CoFe₈MnPd₂ (space group #107) by PBEsol => net magnetization 2.09 Bohr magnetons per atom
BaMnOsO6 (space group P312), -4.5% biaxial strain in the (0001) plane, other dimensions held by HSEsol => maximum site-projected spin moment 2.786 Bohr magnetons
Cd₃Se₂SnTe₂ (space group #160) by r²SCAN => mean atomic volume 26.5 Å^3/atom
Al₄CuTa₅ (space group #123) by LDA (remark: doubtful: it includes the strain energy of another functional's geometry) => formation enthalpy -0.15 eV/atom